formula & symmetry & method & heat of formation [eV/atom] \\
\hline
RuPdGa2 & P4/mmm & r2SCAN meta-GGA & -0.5 \\
triclinic RbCuNb$_{3}$Cl$_{9}$ & P$\bar{1}$ & r2SCAN meta-GGA & -1.5 \\
orthorhombic Y$_{2}$IrB$_{6}$ & Pbam & r2SCAN meta-GGA & -0.7 \\
Au3Zn13 & Amm2 & r2SCAN meta-GGA & -0.1 \\